First-principles data

| crystal | case | functional | remark | ΔΦ (vacuum level shift, no band bending) [eV] |
|---|---|---|---|---|
| bare monoclinic WO3(001) substrate | ordered monolayer of the thiol C7H8S (R-SH → RS* + H*, R = benzyl, H* on a surface anion), grafting density 1.84 molecules/nm², 1 per simulation cell | rev-vdW-DF2 | this kind of calculation missed its lab check; such changes were mostly too negative; protons moved, so the layer isn't quite the equation's product | -1.27 |